Computed values

At the r²SCAN level, Ge6La2Zn3 (Cmcm) shows a shortest Ge–Ge distance of 2.47 angstrom, a nearest-neighbour Zn–Ge distance of 2.57 angstrom and a nearest-neighbour La–Ge distance of 3.18 angstrom.
According to r2SCAN+U, bismuth ferrite (BiFeO3) (R-3) has a nearest-neighbour Fe–O distance of 2.01 angstrom and a nearest-neighbour Bi–O distance of 2.09 angstrom.
At the r²SCAN level, Fe13Si2 (P-1) shows a shortest Fe–Fe distance of 2.40 angstrom and a nearest-neighbour Fe–Si distance of 2.43 angstrom.
According to r²SCAN, Cr2Cs3H9 (P63/mmc) has a nearest-neighbour Cr–H distance of 1.69 angstrom and a nearest-neighbour Cs–H distance of 3.15 angstrom.
At the r2SCAN+rVV10 level, As3Ba8Br4Rh (R-3m) shows a nearest-neighbour Ba–Rh distance of 3.12 angstrom, a nearest-neighbour Ba–As distance of 3.21 angstrom and a nearest-neighbour Ba–Br distance of 3.47 angstrom.
At the r²SCAN level, Y3Ni2Ga9 (Immm) shows a nearest-neighbour Ni–Ga distance of 2.42 angstrom, a shortest Ga–Ga distance of 2.56 angstrom and a nearest-neighbour Y–Ga distance of 3.00 angstrom.
At the r2SCAN+rVV10 level, BiF8Ir (P21/m) shows a nearest-neighbour Ir–F distance of 1.85 angstrom and a nearest-neighbour Bi–F distance of 2.19 angstrom.
According to r²SCAN, La12RhIr6 (R-3) has a nearest-neighbour La–Ir distance of 2.80 angstrom and a nearest-neighbour La–Rh distance of 2.84 angstrom.
According to r²SCAN, GaRhS3 (Pnma) has a nearest-neighbour Ga–S distance of 2.27 angstrom and a nearest-neighbour Rh–S distance of 2.38 angstrom.
According to r²SCAN, Co12Y (I4/mmm) has a shortest Co–Co distance of 2.30 angstrom and a nearest-neighbour Y–Co distance of 2.97 angstrom.
At the r²SCAN level, Sc2RuZn3 (P63/mmc) shows a shortest Zn–Zn distance of 2.52 angstrom, a nearest-neighbour Ru–Zn distance of 2.64 angstrom and a nearest-neighbour Sc–Ru distance of 2.96 angstrom.
At the r²SCAN level, Zr3CoIn (C2/m) shows a shortest Co–Co distance of 2.52 angstrom, a nearest-neighbour Zr–Co distance of 2.56 angstrom and a shortest In–In distance of 3.01 angstrom.
At the r2SCAN+U level, Cu3Mn3Te2O16 (Cm) shows a nearest-neighbour Cu–O distance of 1.85 angstrom, a nearest-neighbour Mn–O distance of 1.86 angstrom and a nearest-neighbour Te–O distance of 1.87 angstrom.
According to r²SCAN, Rb5SbO4F2 (Amm2) has a nearest-neighbour Sb–O distance of 1.89 angstrom, a nearest-neighbour Rb–O distance of 2.73 angstrom and a nearest-neighbour Rb–F distance of 2.74 angstrom.
According to r²SCAN, Ir2MoTi3 (Cmmm) has a nearest-neighbour Ti–Mo distance of 2.65 angstrom and a nearest-neighbour Ti–Ir distance of 2.69 angstrom.
At the r²SCAN level, V6WMo2 (Fmmm) shows a shortest V–V distance of 2.51 angstrom, a nearest-neighbour V–Mo distance of 2.62 angstrom and a nearest-neighbour V–W distance of 2.65 angstrom.
At the r²SCAN level, GePd8Ti2 (Immm) shows a nearest-neighbour Pd–Ge distance of 2.38 angstrom, a nearest-neighbour Ti–Pd distance of 2.68 angstrom and a shortest Pd–Pd distance of 2.69 angstrom.
According to r2SCAN+U, Ca8ZnCo3Si8O28 (P-4) has a nearest-neighbour Si–O distance of 1.60 angstrom, a nearest-neighbour Zn–O distance of 1.93 angstrom, a nearest-neighbour Co–O distance of 1.95 angstrom and a nearest-neighbour Ca–O distance of 2.39 angstrom.
At the r2SCAN+rVV10 level, La2MgOY (P4/mmm) shows a nearest-neighbour Y–O distance of 2.36 angstrom, a nearest-neighbour La–O distance of 2.59 angstrom and a nearest-neighbour La–Mg distance of 3.50 angstrom.
At the r²SCAN level, C3La2W2 (P21/c) shows a nearest-neighbour W–C distance of 1.97 angstrom and a nearest-neighbour La–C distance of 2.62 angstrom.
According to r²SCAN, Ta3VW4 (P4/mmm) has a nearest-neighbour V–W distance of 2.70 angstrom and a nearest-neighbour Ta–W distance of 2.78 angstrom.
At the r²SCAN level, As2LaNi (P4/nmm) shows a nearest-neighbour Ni–As distance of 2.36 angstrom, a shortest As–As distance of 2.84 angstrom and a nearest-neighbour La–As distance of 3.16 angstrom.
According to r²SCAN, PSn3Ti5 (P63/mcm) has a nearest-neighbour Ti–P distance of 2.46 angstrom, a shortest Ti–Ti distance of 2.78 angstrom and a nearest-neighbour Ti–Sn distance of 2.85 angstrom.
According to r²SCAN, ZrTaAlC (P63mc) has a nearest-neighbour Ta–C distance of 2.18 angstrom, a nearest-neighbour Zr–C distance of 2.29 angstrom and a nearest-neighbour Ta–Al distance of 2.88 angstrom.